Calculated properties

We ran PBE+D3(BJ) on Mo2S3Te [P3m1] (+4.5% uniaxial strain along [0001]) and found that its strain energy is 5.726 meV/atom and its axial stress under uniaxial loading (tensile positive) is 2.056 GPa.